compound; space group; case; theory; remark; result
single Cl atom inserted into amorphous Ru80P20; -; averaged over cells, 50% occupancy of the most stable site in equilibrium with ideal Cl2 gas; PBEsol on rescaled r²SCAN geometries; "not checked against measurements; a most stable site has a host atom moved to another place, and a lower one may have been missed; a site's energy may be too low, if the glass itself settled; a learned potential made the glass"; "gas pressure at 25 °C as log₁₀(p/bar) 59.2; gas pressure at 100 °C as log₁₀(p/bar) 49.2; gas pressure at 400 °C as log₁₀(p/bar) 31.3"
HfSiO4; I41/amd; vacancy of Hf next to a vacancy of O, charge 0, atom: O with 1 O at 1.49 Å and 1 Si at 1.70 Å, 1.9 Å from the defect; r²SCAN ΔSCF; "such values missed their lab check; less sure, as charge may have moved towards the hole"; "ΔEB(O 1s) relative to the perfect crystal 1.77 eV; screening contribution to the O 1s binding-energy shift with respect to the pristine crystal -0.24 eV"
a Ga dangling bond (backed by three N) with Ge in place of the Ga near the interface of HfO2 on GaN(0001); -; 0.7 Å into the GaN from interface 1, the Ga face, (0001), of GaN against HfO2; DFT (r2SCAN); "one site in one model; the same calculation in HSE06 missed its lab check"; "ε(+2/+1) − E_VBM, GaN 0.61 eV; ε(+1/0) − E_VBM, GaN 1.09 eV"
amorphous Zn2SiO4; -; reaction Si-O + CH3OH → Si-OCH3 + H-O of one molecule with one Si-O bond, at one 1.66 Å bond picked as typical, with the attacked Si bonded to 4 O, and the leaving O to 2 Si and 1 Zn at angles of 120° and 121° to the bond; r²SCAN on r²SCAN+rVV10 geometries; "the same calculation in r2SCAN+rVV10 missed its lab check on reaction energies; a learned potential made the glass; other bonds change too; the search is unsure in glasses with a metal; includes a lasting rearrangement of the glass"; reaction energy relative to the gas-phase molecule and the pristine glass (negative = exothermic) 2.77 eV
low-cristobalite SiO2 (101) facet terminated by single silanols at 4.9/nm²; -; "O atom (in CH5O3Si; bonded to H and O; accepting an H bond from O, donating an H bond to O) of the adsorbed product of the step O-SiH2Me* + O3 → O-SiHMe(OOOH)* (earlier: SiH3Me binds at O-H and loses H as H2), adsorbed at an areal density of 0.61/nm²"; HSE06 ΔSCF on r²SCAN+rVV10 geometries; "its lab check passed, but had no case like this; the product may have lower forms; less sure, as electrons probably drifted into a level that the hole pulls down"; "O 1s binding energy (referenced to the vacuum level of the adsorbate-free surface, calibrated to one measured line) 539.55 eV; O 1s binding energy shift relative to the substrate peak 1.60 eV"
wet-etch step cleaving the Ge-H bond of GeH(SiH3)2-H (SiGe cluster model) with OH⁻ and N(CH3)4⁺ in water; -; extra explicit H2O: 3, etchant: 1 mol/L, preassociated, pathway: direct, no adduct; ωB97M-V/C-PCM//B3LYP-D4; "this method missed its lab check; no saddle was found, so a constrained structure stands in for it"; G(TS1) − G(separated reactants) for Ge-O formation and Ge-H cleavage at 25 °C 128.0 kJ/mol
adsorbate-free W(110); -; "B atom (in BCl2; bonded to 2 Cl, and to 3 W of the surface) of the adsorbed product of the step BCl3 → BCl2* + Cl*, adsorbed at an areal density of 0.88/nm²"; r²SCAN on r²SCAN+rVV10 geometries; the product may have lower forms; "ground-state q_Bader(B) 0.43 e; q_Bader(B) with the core hole (hole charge included) -0.47 e; change in adsorbate Bader electron population from the ground state to the core-hole state (overestimates electron transfer) 1.19"
the aqueous cleavage of the Si-N bond of Si(CH3)2(NH2)-NHSiH3 (a cluster model of SiCN) by HF2⁻ with NH4⁺; -; 3 further explicit waters, etchant at 1 mol/L, its parts already together, associative path; ωB97M-V/SMD//B3LYP-D4; this method missed its lab check; electronic energy of the post-reactive complex measured from the reactants at infinite separation -77.0 kJ/mol
alpha-Ge; -; As_Ge–Bi_Ge, at the measured lattice, charge 0, atom: Bi with 3 Ge at 2.71 Å and 1 As at 3.30 Å, part of the defect; HSE06 ΔSCF on r²SCAN geometries; "such values missed their lab check, which had only other elements; one k-point can split like atoms by about 0.3 eV; the frozen core may make Bi's shifts too large"; Bi 4f core-level binding energy shift relative to substitutional Bi on the Ge site in charge state +1 -0.74 eV
Ta_Sn-doped Zn2SnO4 (P4122) at 12.5% site fraction, 1.5×10²¹ Ta/cm³; -; periodic neutral impurities, r2SCAN lattice of the undoped host, spin-orbit coupling neglected; DFT (r2SCAN); the same calculation in HSE06 missed its lab check; "BM shift (undoped host, RBA, same electron density n) 1.375 eV; rigid-band conductivity effective mass of the pure host at the same free-electron density 0.471 m_e; unscreened intraband plasma energy ħω_p of the dopant-free host with the Fermi level rigidly shifted to the same electron density 2.13 eV"
isolated Ni atom dissolved in compacted a-SiO2; -; EF = (E_VBM + E_CBM)/2; r²SCAN+rVV10 on r²SCAN geometries; "not checked against measurements; the glass is a bond-switching model"; equilibrium charge state 1 e
LaF3(0001) slab; -; ligand transfer F* + Al(CH3)2(OCH3) → OCH3* + AlF(CH3)2, which hands OCH3 to a top La atom (originally bonded to 9 F), 1.33 nm² supercell; transition-state theory on HSE06-D3(BJ)//r²SCAN+rVV10; "r2SCAN+rVV10 missed its lab check on barriers; a higher saddle may lie on the way; a lower path may exist; other bonds change too; the products lie above the transition state"; "log10(k/s⁻¹) from the adsorbed state at 150 °C -2.8; log10(k/s⁻¹) from the adsorbed state at 250 °C 0.1; log10(k/s⁻¹) from the adsorbed state at 350 °C 2.0"